Simulation summary

Task: estimate the r²SCAN ΔSCF on r²SCAN+rVV10 geometries result for a C atom (in C12H21O5Ti; bonded to 3 C and Ti; C-C 1.38 to 1.52 Å, C-Ti 2.65 Å; one of 2 alike) of the adsorbed product of the step O-Ti(C5Me5)(OMe)2* + O3 → O-Ti(OMe)2(C5Me5O3)* (earlier: Ti(C5Me5)(OMe)3 binds at O-H and loses OMe as MeOH) on (101) surface of α-cristobalite SiO2 with a single-silanol density of 4.9 nm⁻² (coverage = 0.61/nm2) (remark: not checked against measurements; the product may have lower forms).
Answer: core-level C 1s binding-energy shift (relative to C bonded to 3 C and Ti in gaseous Ti(C5Me5)(OMe)3) 0.36 eV, initial-state part of the C 1s shift (relative to C bonded to 3 C and Ti in gaseous Ti(C5Me5)(OMe)3) 1.22 eV and final-state (screening) part of the C 1s shift (relative to C bonded to 3 C and Ti in gaseous Ti(C5Me5)(OMe)3) -0.86 eV

Task: estimate the HSE06 ΔSCF on r²SCAN+rVV10 geometries result for a C atom (bonded to H and 2 C; one of 5 alike) of intact adsorbed aniline on clean m-HfO2(-111) (coverage = 0.76/nm2) (remark: not checked against measurements).
Answer: C 1s BE shift vs. C bound to H and 2 C in aniline vapor, averaged over 5 such atoms 0.09 eV